First-principles data

Calculations on Y2Pt4Ga3 (space group Cmce) with r²SCAN yield an energy of formation of -1.10 eV/atom.

In experiments on PbS (Fm-3m), the smallest direct gap is 0.41 eV (rocksalt, 300 K, direct) and the band gap is 0.4 eV (galena). Calculations on rock-salt PbS with HSE yield a calculated least direct gap of 0.80 eV and a calculated band gap with spin-orbit coupling of 0.30 eV.

With GGA-PBEsol, we obtain for Zr$_{5}$Sn$_{3}$O (space group P6$_{3}$/mcm) a net moment of 0.00 μB/atom.

With r2SCAN+rVV10, we obtain for a (111)-oriented BaCuSb$_{2}$ surface (space group Cmcm) a surface energy of 0.60 J/m2.

With an optimally tuned hybrid (PBE-based, with a spin-orbit correction), we obtain for SrB$_{2}$O$_{4}$ (space group Pbcn) a calculated excess of the least direct gap over the band gap, by the optimally tuned hybrid of 0.10 eV.

Calculations on Ho$_{2}$MgTe$_{4}$ (space group Fd$\bar{3}$m) (temperature: 300) with r²SCAN yield a lattice thermal conductivity in its best direction at 300 K by the Boltzmann equation in r2SCAN of 3.30 W/(m K), a mean lattice thermal conductivity with one isotope of each element at 300 K by the Boltzmann equation in r2SCAN of 3.33 W/(m K), a share of the heat-carrying phonons' scattering that is by four-phonon collisions at 300 K by the Boltzmann equation in r2SCAN of 13.9 %, a free path beyond which half of the heat is carried at 300 K by the Boltzmann equation in r2SCAN of 109.0 nm, a lattice thermal conductivity along a at 300 K by the Boltzmann equation in r2SCAN of 3.30 W/(m K) and a lattice thermal conductivity along b at 300 K by the Boltzmann equation in r2SCAN of 3.30 W/(m K).

Calculations on TaTe5 (space group Cmcm) with r2SCAN+rVV10 yield a density of 7.19 g/cm³, an energy above competing phases of 67 meV/atom, a cohesive energy of 3.66 eV/atom and a states at Fermi level of 0.47 per eV per atom.

With r2SCAN+rVV10, we obtain for the (20-1) surface of Nb3Te4S2 (space group C2/m) a surface energy of 0.20 J/m2.